Mn5Ru (Cmmm) was studied in SevenNet-0 (machine-learned potential) (remark: doubtful: it relaxed to a cell whose proportions differ from the given one's by over 8%), where its lowest optical-branch frequency at the BZ center (negative for an imaginary mode) equals 101.8 1/cm.
AgScSe$_2$ (P$\bar{4}$2$_1$m, no. 113) was studied in r2SCAN+D3(BJ)-ATM, where its volume per atom equals 22 Å³/atom.
BaNbO$_6$ScSr (Cm, no. 8) (biaxially strained by +0.5% in the (001) plane) was studied in r²SCAN, where its strain energy equals 0.648 meV/atom and its average in-plane stress (tensile positive) equals 1.528 GPa.
Ba$_3$Sn$_{16}$Sr$_5$ (Pm, no. 6) was studied in HSE06, where its E$_{mix}$ (ref. BaSn$_2$ and SrSn$_2$, both Pnma) equals 22.40 meV/atom.
Within r²SCAN, AgBi$_3$S$_6$ (P$\bar{1}$, no. 2) (+1.6% strain along [010], no Poisson relaxation) is found to have an avg. NN distance r$_{NN}$ of 2.595 Å, a shortest S–neighbor distance in the first coordination shell of 2.420 Å and a maximum distance from S to its first-shell neighbors of 3.079 Å.
AgF$_6$Na (R$\bar{3}$, no. 148) (-1% [1$\bar{1}$00] uniaxial strain) was studied in PBEsol (remark: doubtful: two programs disagree under PBEsol), where its volume per atom equals 15 Å³/atom.
AuNi$_5$ (Cmmm, no. 65) was studied in HSE06 (remark: doubtful: the cell isn't fully relaxed), where its electronic density of states near the Fermi level (within about 0.4 eV) equals 0.277 states/eV per atom, its degree of spin polarisation around E$_F$ equals -23.89 % and its largest atomic spin magnetic moment equals 1.032 μ_B.
scheelite CaO$_4$W (+1.5% biaxial (001) strain at constant perpendicular cell length) was studied in r²SCAN, where its calculated direct band gap equals 4.624 eV.